Simulation summary

Calculations on NaBiS2(11-20) surface (space group R-3m) (4.0 Å thick) with LDA yield a conduction band minimum below the vacuum level of 2.84 eV.